Calculated properties

1. diamond-cubic Ge in Fd-3m, C on Ge's site next to interstitial H, at the measured lattice, charge 0, spin 1/2, about C3v symmetry, nucleus: H with 1 C at 1.11 Å, part of the defect, 2.17 Å from the atom with the most spin: PBEsol on HSE06 geometries isotropic component of the ¹H hyperfine tensor -8.50 MHz, axial component b of the ¹H hyperfine tensor (with A∥ = a + 2b) 13.4 MHz, local spin population from Voronoi analysis 0.109 electrons